{"formula": "HCHO* → CH2* + O* on Ru(10-15)", "xc": "RPBE//rev-vdW-DF2", "remark": "not checked against measurements", "reaction energy (each species adsorbed separately) [eV]": -0.78}